Computed values

Q: What does DFT (r2SCAN) give for Mn$_{5}$Ru$_{6}$Ga (Cmmm, no. 65)?
A: The magnetisation is 1.08 T and the spin polarisation at Fermi level is 40 %.

Q: What does r2SCAN+U give for Ni$_{2}$Fe$_{3}$Sb(PO$_{4}$)$_{6}$ (R3, no. 146)?
A: The energy of formation is -2.1 eV/atom.

Task: estimate the DFT (r2SCAN) result for Cs4NaAu3 (Pmm2).
Answer: interband ε2 (3 eV) 3.0 and interband ε2 (5 eV) 3.2

Q: What does DFT (r2SCAN) give for BaH2SiP4O14 (P-1)?
A: The mean Bader basin volume (Ba) is 25.6 Å³, the mean Bader basin volume (H) is 1.3 Å³, the mean Bader basin volume (Si) is 2.4 Å³, the mean Bader basin volume (P) is 2.8 Å³ and the mean Bader basin volume (O) is 15.3 Å³.

Q: What does DFT (r2SCAN) give for Y$_{2}$MnCo$_{2}$ (Immm, no. 71) (remark: metallic, and in good metals electrons carry most of the heat)?
A: The bulk over shear modulus is 2.47, the longitudinal sound speed is 4.51 km/s, the transverse sound speed is 2.31 km/s, the mean sound speed is 2.59 km/s, the Debye temperature is 290 K and the minimum lattice thermal conductivity is 0.72 W/(m K).

Q: What does r2SCAN+U give for Sr$_{2}$GdUO$_{6}$ (Fm-3m, no. 225)?
A: The mean electron mass is 0.48 m_e.

Task: estimate the r2SCAN+U result for La2MgNiO6 (C2/m).
Answer: gap slope with pressure 13.8 meV/GPa, theoretical gap slope with log volume -2.30 eV, theoretical least direct gap slope with log volume -2.68 eV and hydrostatic bulk modulus 167 GPa

Task: estimate the DFT (r2SCAN) result for Ni$_{3}$PdSi$_{4}$ (Pmm2, no. 25) (remark: metallic, and in good metals electrons carry most of the heat).
Answer: bulk over shear modulus 2.55, longitudinal sound speed 6.34 km/s, transverse sound speed 3.22 km/s, mean sound speed 3.61 km/s, Debye temperature 468 K and minimum lattice thermal conductivity 1.4 W/(m K)

Task: estimate the DFT (r2SCAN) result for ScNi2Zn4 (I4/mmm).
Answer: mean Bader basin volume (Sc) 11.2 Å³, mean Bader basin volume (Ni) 13.4 Å³ and mean Bader basin volume (Zn) 14.4 Å³

Q: What does DFT (r2SCAN) give for Rb4Mg3H10 (Cmce)?
A: The bulk modulus is 22 GPa.

Q: What does r2SCAN+rVV10 give for SnTe (Pm-3m)?
A: The mean Bader charge (Sn) is 0.62 e and the mean Bader charge (Te) is -0.62 e.

Q: What does DFT (r2SCAN) give for LaFe$_{4}$P$_{12}$ (Im-3, no. 204)?
A: The permittivity at 633 nm (ε1) is 28 and the permittivity at 633 nm (ε2) is 7.7.

Task: estimate the DFT (r2SCAN) result for Mg3ZrIn4 (I4/mmm).
Answer: colour CIELAB (L*) 84, colour CIELAB (a*) -3, colour CIELAB (b*) -1 and colour CIELAB (C*) 3

Task: estimate the r2SCAN+rVV10 result for TaWTeSe$_{3}$ (Pm, no. 6).
Answer: energy above hull 21 meV/atom, cohesive energy 5.19 eV/atom, density 8.87 g/cm³ and formation energy with spin-orbit coupling -0.620 eV/atom

Q: What does DFT (r2SCAN) give for LaNi$_{5}$Zn$_{7}$ (Imm2, no. 44)?
A: The electrons per atom (filled shells, La 5d) is 3.0, the band centre from the Fermi level (filled shells, La 5d) is -2.88 eV, the electrons per atom (filled shells, La 4f) is 0.2, the band centre from the Fermi level (filled shells, La 4f) is -1.97 eV, the electrons per atom (filled shells, Ni 3d) is 9.0 and the band centre from the Fermi level (filled shells, Ni 3d) is -1.83 eV.

Q: What does DFT (r2SCAN) give for Pd$_{3}$AuSn$_{2}$ (P-3m1, no. 164)?
A: The interband ε2 (3 eV) is 8.4 and the interband ε2 (5 eV) is 8.7.